DFT results

## La4CoGe2 (#11)
r2SCAN results
V/N: 27.3 A^3/atom

## MnVAsO6 (#163)
r2SCAN+U results
linear pressure coefficient of Eg: -47.8 meV/GPa
calculated derivative of the band gap with respect to ln V: 5.92 eV
calculated direct-gap volume deformation potential aV: 7.37 eV
logarithmic derivative of the magnetic moment with respect to volume: -0.14
modulus of hydrostatic compression: 124 GPa

## GeF3 (#132)
r2SCAN results
distance to the convex hull: 52 meV per atom
energy of cohesion: 4.01 eV per atom
calculated density: 4.47 g/cm3

## Ti3Mn (#71)
r2SCAN results
D(EF): 0.66 per eV per atom

## Cs2TlCuBr5 (#36)
r2SCAN+U+rVV10 results
Cs 5p orbital occupancy per atom: 6.0
band center ε_5p − E_VBM of occupied Cs states: -7.30 eV
Tl 6s orbital occupancy per atom: 1.7
band center ε_6s − E_VBM of occupied Tl states: -4.33 eV
Tl 6p orbital occupancy per atom: 1.1
Cu 3d orbital occupancy per atom: 9.8

## Cr3Rh3Ir2 (#71)
r2SCAN results
resistivity–mean free path product along the worst axis: 13.6 ×10⁻¹⁶ Ω m²
charge-current spin polarization Pj: 11 %

## Rh3Pd (P4/mmm)
r2SCAN results
mean Bader charge on rhodium atoms: 0.03 e
mean Bader charge on palladium atoms: -0.08 e

## MoNi4Rh (#216)
r2SCAN results
absorption cross section per particle volume (C_abs/V) for a small sphere immersed in water, 400 to 700 nm: 9.7 μm²/μm³
absorption cross section per particle volume (C_abs/V) for a small sphere immersed in water, 700 to 1350 nm: 2.1 μm²/μm³